First-principles data

At the DD-PBE0 on HSE06 geometries level, an interstitial Co atom (Co(i)) in α-Al2O3 (charge 0, spin 1/2, about C1 symmetry, nucleus: Al with 5 O at 1.83 to 1.99 Å, 2.38 Å from the atom with the most spin) (remark: this charge is never the stable one) shows a quadrupole coupling constant CQ(²⁷Al) of 5.00 MHz and an integrated spin magnetization in the atom's Voronoi volume of -0.016 electrons.